First-principles data

crystal, symmetry, system, functional, result
MgZnAsCl, -, "sheet, +1% biaxial strain in its plane", PBE+U, "energy relative to the unstrained cell 1.723 meV/atom; mean in-plane stress, positive in tension 0.855 N/m"
Ba2SrTi3O9, Cmmm, (001) plane strained biaxially by +1.5%, DFT-PBEsol, "energy relative to the unstrained cell 5.811 meV/atom; mean in-plane stress, positive in tension 5.006 GPa"
ZrCuPb2, P4/nmm, +2.4% biaxial strain in the (001) plane, MACE-MPA-0 (machine-learned potential), "energy relative to the unstrained cell 7.810 meV/atom; mean in-plane stress, positive in tension 2.278 GPa"
HfZrNbN3, P3m1, (10-10) plane strained biaxially by +2.4%, PET-MAD-S 1.6 (machine-learned potential), "energy relative to the unstrained cell 14.79 meV/atom; mean in-plane stress, positive in tension 8.370 GPa"
Ba3SrNb2O9, P63/mmc, (0001) plane strained biaxially by -2.25%, DFT-PBE, "energy relative to the unstrained cell 9.643 meV/atom; mean in-plane stress, positive in tension -4.038 GPa"
Nd2NiO4, I4/mmm, -2% biaxial strain in the (110) plane, PET-OMat-S (machine-learned potential), "energy relative to the unstrained cell 10.65 meV/atom; mean in-plane stress, positive in tension -6.340 GPa"
PtSSe, C2/m, "under biaxial strain of -2.4% in the (001) plane, other dimensions fixed", DFT (LDA), "energy relative to the unstrained cell 17.49 meV/atom; mean in-plane stress, positive in tension -6.919 GPa"
ordered HgSe0.5Te0.5, P3m1, "ε_[11-20] = +3%, uniaxial", DFT (r2SCAN), "energy relative to the unstrained cell 2.887 meV/atom; uniaxial stress, positive in tension 0.948 GPa"